- Sr2BiBr (R-3m, rhombohedral): RPA@r²SCAN ΔHf -1.60 eV atom⁻¹
- CoNiGa2 (P4/mmm, tetragonal), periodic 2/2 multilayer: r2SCAN electronic DOS in a window of about ±0.4 eV centered on the Fermi energy 0.496 states/eV per atom
- GdCu2 (Imma, orthorhombic): MS-PBEl total magnetic moment per atom 2.47 μB per atom
- CuAlBr4 (copper(I) tetrabromoaluminate) (I-4, tetragonal): HSE06 mass density 3.547 g cm⁻³, average nearest-neighbor distance ⟨dNN⟩ 2.345 Å, lattice constant a 6.039 Å, lattice parameter c 10.53 Å, average bond length from Al to its 4 closest atoms 2.317 Å